Computed values

| formula | space group | functional | remark | formation enthalpy [eV per atom] |
|---|---|---|---|---|
| triclinic Ni$_4$Pt$_5$CoFe$_2$ | No. 1 | MACE-MPA-0 (machine-learned potential) | - | -0.11 |
| hexagonal InMgCa | No. 189 | vdW-DF2 | doubtful: it includes the strain energy of another functional's geometry | -0.32 |
| monoclinic GaOs$_2$Co$_2$ | No. 8 | GGA-PBEsol | - | 0.06 |
| rhombohedral Rh$_2$Ir$_7$La$_3$ | No. 166 | MACE-MPA-0 (machine-learned potential) | - | -0.57 |
| orthorhombic SnGaZnSb$_3$ | No. 44 | GGA-PBEsol | - | -0.02 |
| monoclinic WMoTa$_2$Se$_8$ | No. 6 | HSE06+D3(BJ) | doubtful: it includes the strain energy of another functional's geometry | -0.78 |
| orthorhombic Au$_2$RhNb$_2$ | No. 71 | r²SCAN+SOC | doubtful: it includes the strain energy of another functional's geometry | -0.29 |
| CaSc4Ga5 | P4/mmm | PET-OMat-S (machine-learned potential) | - | -0.55 |
| tetragonal NiCo$_4$V$_4$ | No. 139 | PET-OMat-S (machine-learned potential) | - | -0.14 |
| orthorhombic Cr$_2$V | No. 63 | GGA-PBEsol | - | -0.09 |
| In2Al2PAs3 | Cmm2 | MACE-MPA-0 (machine-learned potential) | - | -0.37 |
| tetragonal Cu$_2$Ag$_3$ | No. 99 | r2SCAN meta-GGA | - | 0.06 |
| monoclinic Sr$_4$As$_3$PF$_4$ | No. 8 | GGA-PBEsol | doubtful: it relaxed to a cell whose proportions differ from the given one's by over 8% | -2.35 |
| monoclinic Al$_2$GaIn$_3$As$_2$P$_4$ | No. 8 | HSE06 hybrid DFT | - | -0.47 |
| monoclinic Ge$_2$SbTe$_2$Se | No. 6 | r2SCAN meta-GGA | doubtful: it includes the strain energy of another functional's geometry | -0.03 |
| rhombohedral Zn$_2$Be$_2$MgS$_5$ | No. 160 | SCAN+rVV10 | doubtful: it includes the strain energy of another functional's geometry | -1.18 |